Computed values

| Crystal | Symmetry | System | measured | Method | Calculated E$_{gap}$ [eV] |
|---|---|---|---|---|---|
| GaP | - | - | band gap 2.3 eV (zincblende, 300 K) | GW (G₀W₀@PBE) | 2.06 |
| MoS$_2$ | - | 2D slab, on the lattice of MoSe2 | - | GGA-PBEsol | 0.95 |
| trigonal ordered In$_{0.5}$Al$_{0.5}$N | No. 156 | +1.5% biaxial strain in the (0001) plane | In0.5Al0.5N (alloy, wurtzite, P63mc): optical gap 2.56 eV (film, sputtered on sapphire, degenerate n-type 10^20-10^21 cm-3, Burstein-Moss shifted) | GGA-PBEsol | 1.02 |
| MoRuSiGe | Pmm2 | - | - | GGA-PBE | 0.00 |